First-principles data

We ran r2SCAN on the (201) surface plane of V₂Rh₅Ge (Pbam, No. 55) and found that its r²SCAN ΔE_ads(O) is -1.043 eV.
We ran r2SCAN on the (111) surface plane of ZrFe₄Al (F-43m, No. 216) and found that its r²SCAN ΔE_ads(O) is -1.745 eV.
When the (110) surface of Mn3Co4Si (Im-3m) (slab: large) is calculated with r2SCAN, the r²SCAN ΔE_ads(O) is -1.085 eV.
When the (210) surface plane of ZrMnGe (Pnma, No. 62) (slab: large) is calculated with r2SCAN, the r²SCAN ΔE_ads(O) is -2.22 eV, the r²SCAN adsorption energy of OH is -1.91 eV and the r²SCAN adsorption energy difference ΔE_O − ΔE_OH is -0.30 eV.
When the (110) surface plane of A-site-ordered perovskite SmCu₃Fe₄O₁₂ is calculated with r2SCAN, the r²SCAN ΔE_ads(O) is 2.094 eV, the r²SCAN adsorption energy of OOH is 3.63 eV and the r²SCAN adsorption energy difference ΔE_O − ΔE_OOH is -1.53 eV.
When the (10-10) surface plane of Ho₂RuIr₃ (P6₃/mmc, No. 194) is calculated with r2SCAN, the r²SCAN ΔE_ads(O) is -2.33 eV, the r²SCAN adsorption energy of CO is -3.23 eV and the r²SCAN adsorption energy difference ΔE_O − ΔE_CO is 0.895 eV.
We ran r2SCAN on the (110) surface plane of Mo₂PtP (C2/m, No. 12) and found that its r²SCAN ΔE_ads(O) is -0.97 eV.
When the (013) surface plane of Sc₂SbS (Pnma, No. 62) (slab: large) is calculated with r2SCAN, the r²SCAN ΔE_ads(O) is -2.731 eV.